Computed values

DFT (r2SCAN) predicts that monoclinic aluminum niobate has a ΔEf of -3.09 eV/atom.

DFT (PBE) gives KCaGeSe3 (Cm, No. 8) a ΔEf of -1.16 eV/atom.